{"compound": "Cs2InF5", "space_group": "P4/mmm", "system": "Sr substituting for Cs, 1 in 8", "method": "LDA", "remark": "doubtful: it includes the strain energy of another functional's geometry", "substitution energy [eV]": -0.5}
{"compound": "Au1 Nb2 Ru2", "space_group": "P4/mbm", "system": "substitutional copper on the gold site, 1 of 6 replaced", "method": "r²SCAN", "substitution energy [eV]": 0.8}
{"compound": "ScInN2", "space_group": "P1", "system": "Ti substituting for Sc (site 3 of 3), 1 in 6", "method": "r²SCAN", "substitution energy [eV]": 1.0}
{"compound": "KFeSe2", "space_group": "C2/c", "system": "Mn substituting for Fe, 1 in 8", "method": "PBEsol", "substitution energy [eV]": -0.2}